{"formula": "Cd2Re2O7", "sg": "Fd-3m", "xc": "PBE", "μ_spin(Re) [μ_B]": 0.00}